First-principles data

HSE06 ΔSCF on r²SCAN+rVV10 geometries run on bare, unpassivated amorphous Al₂O₃, surface Al atom (bonded to 3 O, and to N of the adsorbate; 0.2 Å below the adsorbate-free surface's top heavy atom) beside intact adsorbed aniline, adsorption density 0.90 nm⁻² (remark: one small patch, and a learned potential made the glass) finished: core-level Al 2p3/2 binding-energy shift (relative to the substrate's own line) = -0.67 eV
PBEsol ΔSCF on r²SCAN+rVV10 geometries run on F/AlN(0001) at θ = 0.75 F per surface Al, surface Al atom (bonded to 3 N, and to F of the adsorbate; 1.8 Å below the adsorbate-free surface's top heavy atom; one of 2 alike) beside intact adsorbed WF6, adsorption density 1.00 nm⁻² (remark: its lab check passed, but had no case like this; the slab has an unscreened polarization field; the slab's own field lowers the top's lines by roughly 0.55 eV against the substrate's; a bond of the surface opens) finished: core-level Al 2p3/2 binding-energy shift (relative to the substrate's own line) = 0.46 eV
r²SCAN ΔSCF on r²SCAN+rVV10 geometries run on OH/NH-terminated β-Si₃N₄(0001) with 6.0 OH nm⁻² and 6.0 NH nm⁻², Al atom (bonded to O and 2 C, and to O of the surface) of intact adsorbed AlMe2(OiPr), adsorption density 0.67 nm⁻² (remark: not checked against measurements; the surface is metastable, as it has a lower form) finished: core-level Al 2p3/2 binding-energy shift (relative to Al bonded to O and 2 C in gaseous AlMe2(OiPr)) = -0.86 eV, initial-state part of the Al 2p3/2 shift (relative to Al bonded to O and 2 C in gaseous AlMe2(OiPr)) = 0.16 eV, final-state (screening) part of the Al 2p3/2 shift (relative to Al bonded to O and 2 C in gaseous AlMe2(OiPr)) = -1.02 eV